Simulation summary

We ran r²SCAN+rVV10 shifted to the HSE06 gap on C<sub>10</sub>H<sub>6</sub>N<sub>2</sub>O<sub>2</sub> (P-1, no. 2) and found that its refractive index at 589 nm for light polarized at 39° to a is 1.52, its RI at 589 nm (vibration direction 28° from b) is 2.10 and its refractive index at 589 nm for light polarized at 51° to a is 2.72. When shandite Rh<sub>3</sub>Sn<sub>2</sub>S<sub>2</sub> (R-3m, no. 166) is calculated with r2SCAN (remark: metallic, and in good metals electrons carry most of the heat), the K/G is 2.14, the compressional wave velocity is 4.85 km s⁻¹, the S-wave velocity V<sub>S</sub> is 2.60 km s⁻¹, the v<sub>m</sub> is 2.91 km s⁻¹, the θ<sub>Debye</sub> is 331 K and the κ<sub>L</sub>,min is 0.82 W/(m·K). We ran r²SCAN+rVV10 on Ra3TeSe2 (P-3m1) and found that its d<sub>NN</sub>(Ra–Se) is 3.42 Å and its d<sub>NN</sub>(Ra–Te) is 3.56 Å. We ran r2SCAN on Mg<sub>12</sub>RhZn<sub>6</sub> (R-3, no. 148) and found that its lightness (L*) is 91, its CIELAB a* is 0.00, its color parameter b* is 0.00 and its C* is 0.00. When Ba<sub>12</sub>InSi<sub>5</sub> (Immm, no. 71) is calculated with r2SCAN, the μ_In is 0.28 μ_B. When Ta<sub>2</sub>Co<sub>3</sub>Ru<sub>3</sub> (Pmmm, no. 47) is calculated with r2SCAN, the d<sub>NN</sub>(Co–Ru) is 2.62 Å, the d<sub>NN</sub>(Ta–Co) is 2.65 Å and the d<sub>NN</sub>(Ta–Ru) is 2.65 Å. We ran r2SCAN on Nb<sub>6</sub>PtCu (Pm-3, no. 200) and found that its imaginary dielectric function ε<sub>2</sub> (interband only) at 3 eV is 17 and its imaginary dielectric function ε<sub>2</sub> (interband only) at 5 eV is 10. When Co<sub>3</sub>Ir<sub>2</sub> (P2/c, no. 13) is calculated with r2SCAN, the magnitude of the spin contribution to the cobalt magnetic moment in the presence of SOC is 2.03 μ_B, the magnitude of the spin contribution to the iridium magnetic moment in the presence of SOC is 0.38 μ_B and the total spin magnetization with SOC is 6.46 μB per formula unit. When AuPd$_{4}$Te (Cmmm) is calculated with r2SCAN, the lightness (L*) is 83, the CIELAB a* is -2, the color parameter b* is 5 and the C* is 6. When Nb<sub>4</sub>W<sub>4</sub>Mo<sub>3</sub> (C2/m, no. 12) is calculated with r2SCAN, the elastic stiffness constant C<sub>11</sub> is 377 GPa, the elastic stiffness constant C<sub>12</sub> is 181 GPa, the elastic stiffness constant C<sub>13</sub> is 200 GPa, the elastic stiffness constant C<sub>22</sub> is 383 GPa, the elastic stiffness constant C<sub>23</sub> is 195 GPa and the elastic stiffness constant C<sub>33</sub> is 358 GPa. When EuNiF<sub>5</sub> (C2/c, no. 15) is calculated with r²SCAN+U, the elastic stiffness constant C<sub>46</sub> is -10.2 GPa. When Li3AuO2 (P42/mnm) is calculated with r2SCAN, the convex hull distance ΔE<sub>hull</sub> is 57 meV atom⁻¹, the atomization energy per atom is 3.83 eV per atom, the calculated density is 5.80 g/cc and the formation energy with SOC is -1.526 eV per atom. We ran r2SCAN on PN<sub>2</sub>H (phospham) (P2/c, no. 13) and found that its elastic stiffness constant C<sub>11</sub> is 128 GPa, its elastic stiffness constant C<sub>12</sub> is 14.6 GPa, its elastic stiffness constant C<sub>13</sub> is 1.7 GPa, its elastic stiffness constant C<sub>22</sub> is 195 GPa, its elastic stiffness constant C<sub>23</sub> is 12.2 GPa and its elastic stiffness constant C<sub>33</sub> is 182 GPa. When YPdCu (Cmcm, no. 63) is calculated with r2SCAN, the plasma energy ħω_p is 4.07 eV, the RMS Fermi velocity is 4.67 ×10⁵ m/s, the product of electrical resistivity ρ and carrier mean free path λ is 15.1 ×10⁻¹⁶ Ω m², the minimum plasma energy ħω_p is 3.17 eV, the max. plasma freq. is 4.63 eV and the ρ<sub>0λ</sub> along the best axis is 12.8 ×10⁻¹⁶ Ω m². We ran r2SCAN on Nb6RhZn (I4/mmm) and found that its ħω_p (intraband, unscreened) is 3.79 eV, its lowest unscreened intraband plasma energy over electric-field directions is 3.20 eV, its lowest plasmon frequency is 11.63 eV, its plasmonic FOM (−Re ε/Im ε) at 633 nm is 0.16, its solar absorptance of an opaque sample is 34 % and its luminous transmittance of a 10 nm thick film is 14 %. When Na<sub>2</sub>Sc<sub>2</sub>TiSe<sub>6</sub> (C2/m, no. 12) is calculated with r2SCAN, the electron effective mass m* is 1.40 m_e. We ran r²SCAN+rVV10 on Li<sub>6</sub>PbI<sub>8</sub> (Fm-3m, no. 225) and found that its Li-site V<sub>zz</sub> is -0.009 ×10²¹ V/m², its Li-site field-gradient asymmetry parameter is 0.83, its Li quadrupolar coupling magnitude is 0.0089 MHz, its highest ν<sub>NQR</sub>(Li) is 0.0049 MHz and its Pb-site V<sub>zz</sub> is 0.00 ×10²¹ V/m². We ran r2SCAN on LaHfNbO<sub>6</sub> (P-31c, no. 163) and found that its electron effective mass m* is 5.70 m_e. When RbIr<sub>2</sub>F<sub>11</sub> (Ibam, no. 72) is calculated with r2SCAN, the d<sub>NN</sub>(Ir–F) is 1.85 Å and the d<sub>NN</sub>(Rb–F) is 2.89 Å. When mullite-type Mn$_{2}$O$_{5}$Y is calculated with r²SCAN+U, the mean Bader effective charge Q<sub>B</sub> of Y is 2.28 e, the mean Bader effective charge Q<sub>B</sub> of Mn is 1.91 e and the mean Bader effective charge Q<sub>B</sub> of O is -1.22 e. When CrMnAl (I4mm, no. 107) is calculated with r2SCAN, the magnetic moment is 0.00 μ_B/atom. In the lab, BaO2 (I4/mmm) shows a bulk modulus of 105 GPa. We ran r2SCAN on BaO<sub>2</sub> (barium peroxide) (C2/c, no. 15) and found that its B<sub>0</sub> is 67 GPa. We ran r2SCAN on Na<sub>4</sub>CrIr<sub>3</sub>S<sub>8</sub> (R-3m, no. 166) and found that its convex hull distance ΔE<sub>hull</sub> is 28 meV atom⁻¹, its atomization energy per atom is 4.24 eV per atom, its calculated density is 5.69 g/cc, its formation energy with SOC is -0.940 eV per atom and its spin-orbit-corrected cohesive energy E<sub>coh</sub> is 4.09 eV per atom. When La<sub>3</sub>Mg<sub>2</sub>Ni<sub>4</sub> (C2/m, no. 12) is calculated with r2SCAN, the lanthanum 5d occupation number per atom is 2.5, the barycentre of the filled part of the La 5d band referenced to the Fermi energy is -1.89 eV, the lanthanum 4f occupation number per atom is 0.2, the barycentre of the filled part of the La 4f band referenced to the Fermi energy is -1.49 eV, the nickel 3d occupation number per atom is 8.9 and the barycentre of the filled part of the Ni 3d band referenced to the Fermi energy is -1.67 eV.